Simulation summary

Compound & Symmetry & Theory & Remark & Result \\
\hline
BaInGa₂Ge & Imm2 & WC & - & calculated electronic band gap 0.00 eV \\
TiSTe & C2/m & SevenNet-l3i5 (machine-learned potential) & doubtful: it includes the strain energy of another functional's geometry & heat of formation -1.00 eV atom⁻¹ \\
MgBeSbH & P3m1 & WC & doubtful: it includes the strain energy of another functional's geometry & heat of formation -0.09 eV atom⁻¹ \\
MgYCu₂Ga₂ & P3̄m1 & PBEsol & - & electrical resistivity at 300 K 19.1 micro-ohm cm \\
CGe₂Pb₂Si₃ & C2 & TPSS & doubtful: it includes the strain energy of another functional's geometry & heat of formation 0.41 eV atom⁻¹ \\
Cs2KInBr2Cl2 & P2/m & PET-OMAD-S (machine-learned potential) & doubtful: the cell and its end members may not have kept one structure & mixing energy relative to Cs₂KInBr₄ and Cs₂KInCl₄ in the P2/m structure 10.04 meV atom⁻¹ \\
Ca₂MnSeO₆ & I4/m & PBEsol & not the ground state & magnetic moment per atom 0.30 μ_B/atom \\
RbMgAsBrCl5 & P1 & LDA & - & calculated electronic band gap 3.32 eV \\
ordered K₀.₅Na₀.₅TlI₂ & P2/m & mBEEF & - & hole effective mass mh* harmonically averaged over directions 0.882 m0 \\
BiInSb₂S₆ & Cm & rVV10 & - & lowest zone-center optical phonon frequency (negative if imaginary) 46.70 cm^-1 \\
TaV₂W₂Mo & Amm2 & PET-OMAD-S (machine-learned potential) & - & mean atomic volume 15.1 Å³ per atom \\
LuNbSe₄ & C2/c & HSE06 & - & mean atomic volume 24.1 Å³ per atom \\